Simulation summary

Formula  Space group  Functional  net magnetic moment μ [μB/atom]
BeSc₂LiC₄  Immm, orthorhombic  r2SCAN  0.00
β-PbLi  -  r2SCAN  0.00